Calculated properties

α-aluminum(III) oxide (R-3c, #167), substitutional Ge on the Al site next to the O vacancy, charge -2, spin 1/2, about C1 symmetry, nucleus: Al with 5 O at 1.78 to 2.19 Å, 2.36 Å from the atom with the most spin
functional: HSE06
²⁷Al C_Q: -13.2 MHz
EFG asymmetry parameter η: 0.62
Voronoi spin population of the atom: 0.052 electrons
N_s↑ − N_s↓ in the atom's PAW sphere: 0.011 electrons
local p-channel spin population (PAW-sphere projection): 0.012 electrons
atomic d spin population ρ_d (PAW sphere): 0.004 electrons

2H-aluminium nitride, C interstitial, charge +3, spin 1/2, about C3v symmetry, nucleus: Al with 4 N at 1.81 to 1.94 Å and 1 C at 2.24 Å, 2.24 Å from the atom with the most spin, mean of 3 alike
functional: HSE06
remark: this charge is never the stable one; a lower, rearranged state exists; the sign means little, as η is near 1
²⁷Al C_Q: -14.3 MHz
EFG asymmetry parameter η: 0.99